non-crystalline Ga-Zn oxide of metal composition Ga:Zn = 1:1, O atom (neighbours Ga at 1.84 Å (which has 4 O), Ga at 1.86 Å (4 O), Ga at 1.94 Å (3 O); 3.18 Å from the defect) at an O vacancy (charge 0; the missing O was bonded to 2 Ga and 1 Zn; nearest metals Zn at 1.6 Å, Ga at 1.6 Å, Ga at 2.7 Å, Zn at 3.7 Å and Ga at 3.7 Å), broadening of 1 eV, energy axis shifted so the ZnO peak matches experiment
functional: r²SCAN with a full core hole
remark: such values missed their lab check; a learned potential made the glass
leading-edge position of the O K-edge XAS at σ$_{abs}$ = 0.25 Mb: 532.96 eV
O K-edge XAS intensity-weighted average energy (IWAE, 528–548 eV): 539.02 eV
O K-edge XAS peak position (1st of 3 peaks): 535.2 eV
energy position of oxygen K-edge XANES peak 2 of 3: 537.7 eV
O K-edge photoabsorption peak location (no. 3 of 3): 545.6 eV